[HSE06 (VASP)] O adsorbed on monolayer Pd on Ru/Ir(111): O adsorption energy at 1/4 ML = -0.411 eV, O adsorption energy from 1/4 to 1/2 ML = 0.15 eV, O adsorption energy from 1/2 to 1 ML = 1.21 eV, change in work function at 1/4 ML = 1.68 eV
[PET-MAD (a learned potential)] Al migration along O-Si⁴⁺-O at the Si(001)/SiO₂ interface (model B, around site 32, Si-O-Si angles 157° and 152°): formation energy relative to the atom in crystalline Si = 2.89 eV, energy change in the hop = -0.0331 eV
[LDA (CP2K, on a learned potential's structure)] second variant of the (10-13) ruthenium grain boundary with one atom removed from the large-volume site and one from the small-volume site in a 3-fold cell: specific resistance = 0.6316 fΩ m²
[kinetic Monte Carlo on BEEF-vdW (Quantum ESPRESSO)] O* on Pd_ML/Au(111) after O₂ exposure (30 L, T = 400 K): oxygen coverage = 0.032 ML
[PET-MAD (a learned potential)] Σ11(113) Mo grain boundary with C segregated to interstitial site 3: segregation energy per defect = -1.19 eV, boundary energy = 1.19 J/m², excess volume = 0.405 Å
[PET-MAD (a learned potential)] oxygen migration step along a linkage running from Ge at the Si(0) position through Si(II) to CH₂ at the O position at the interface between Si(111) and SiO₂ (model C, entry no. 45, r(Si–Si) = 2.42 Å, θ(Si–O–Si) = 139°): energy change in the hop = 1.33 eV, migration barrier = 3.88 eV
[the mean of r2SCAN and BEEF-vdW] O-covered Rh(111) prepared by dosing 30 L of O₂ at 600 K: adsorption energy of the last O atoms = -1.39 eV, mean O adsorption energy = -1.70 eV
[PET-MAD (a learned potential)] O₂ on pristine W(110): O2 dissociation barrier = 0.00 eV, O2 dissociative adsorption energy = -9.49 eV
[PET-MAD (a learned potential, unrelaxed)] As_Si at the a-Ti₀.₅₀Si₀.₅₀/Si contact (sample 10, plane 1, site 2, neighbours: 2 Ti, 2 Si): segregation energy from the bulk = -0.453 eV
[PET-MAD (a learned potential, unrelaxed)] Ga dopant occupying Si site 2 in layer 3 of an amorphous Ti₀.₅₀(Si,Ge)0.50 contact to Si₀.₅Ge₀.₅ (1 Ge and 3 Si nearest neighbors, sample 13): segregation energy from the bulk = -0.0155 eV
[PET-MAD (a learned potential)] Σ7 twist (111) grain boundary in Cu with S in hole 3 and its tight atom taken out: segregation energy per defect = -0.773 eV, boundary energy = 0.221 J/m², excess volume = 0.444 Å
[PET-MAD (a learned potential)] Σ5(310) W GB co-doped with P (interstitial position 1) and Si (open substitutional position) in a cell 2 times the base size: segregation energy per defect = -1.86 eV, excess volume = 0.990 Å
[r2SCAN (VASP, relaxed)] S_Si at the a-Ti₀.₅₀Si₀.₅₀/Si contact (sample 26, plane 2, site 2, neighbours: 1 Ti, 4 Si): segregation energy from the bulk = -1.33 eV, shift of the electron barrier = -0.0784 eV, volume added by the dopant = 4.43 Å³
[PET-MAD (a learned potential)] O/Ni(1 ML)/Pd/Ru(0001) (ε = -2.5%): O adsorption energy at 1/4 ML = -4.19 eV, O adsorption energy from 1/4 to 1/2 ML = -3.49 eV, O adsorption energy from 1/2 to 1 ML = -1.90 eV, upright O vibration at 1/4 ML = 451 cm⁻¹
[PET-MAD (a learned potential)] O2 on Ag(111), bare: O2 dissociation barrier = 0.00 eV, O2 dissociative adsorption energy = -2.43 eV
[r2SCAN (VASP, relaxed, spin orbit: False)] In for Si in plane 2 (site 1, with 4 Si as neighbours) at a contact of amorphous Ti0.50Si0.50 on Si, sample 15: segregation energy from the bulk = -0.588 eV, shift of the electron barrier = 0.0995 eV, volume added by the dopant = 5.92 Å³
[PET-MAD (a learned potential)] oxygen on Mo(110) at -4% strain: O adsorption energy at 1/4 ML = -4.92 eV, O adsorption energy from 1/4 to 1/2 ML = -4.59 eV, O adsorption energy from 1/2 to 1 ML = -3.96 eV, upright O vibration at 1/4 ML = 502 cm⁻¹
[HSE06] Ge migration pathway in a-SiO₂ (structure E) along the 133° Si⁴⁺-O-Si⁴⁺ bridge at site 31: formation energy relative to the atom in crystalline Si = 3.83 eV, migration barrier = 0.516 eV
[BEEF-vdW (VASP)] adsorbed oxygen on a single-layer Fe skin on Pt(111): O adsorption energy at 1/4 ML = -3.54 eV, O adsorption energy from 1/4 to 1/2 ML = -2.65 eV, O adsorption energy from 1/2 to 1 ML = -1.52 eV, change in work function at 1/4 ML = 0.50 eV, upright O vibration at 1/4 ML = 410 cm⁻¹
[PET-MAD (a learned potential)] (11-22) ruthenium grain boundary containing an interstitial carbon impurity in cavity 1: segregation energy per defect = -0.998 eV, boundary energy = -0.139 J/m², excess volume = 0.279 Å
[PET-MAD (a learned potential)] O_ads on Pt(111) covered with one monolayer of Mo (strain = -2.5%): O adsorption energy at 1/4 ML = -4.94 eV, O adsorption energy from 1/4 to 1/2 ML = -5.18 eV, O adsorption energy from 1/2 to 1 ML = -4.58 eV, upright O vibration at 1/4 ML = 513 cm⁻¹
[PET-MAD (a learned potential)] oxygen on a monolayer of Rh on Ru(0001), after 1 L of O2 at 200 K: adsorption energy of the last O atoms = -2.42 eV, mean O adsorption energy = -2.64 eV
[PET-MAD (a learned potential)] carbon diffusing along Si³⁺–O–Si⁴⁺ bridge 13 (bond angle 142°) in SiO₂/Si(110) interface model A strained by -0.1%: formation energy relative to the atom in crystalline Si = 4.73 eV, migration barrier = 0.247 eV
[PET-OMATPES (a learned potential)] Σ5(210) grain boundary in cobalt with hydrogen occupying interstice 3 and phosphorus replacing the host atom at the spacious site: segregation energy per defect = -1.07 eV, boundary energy = -0.99 J/m², excess volume = 0.821 Å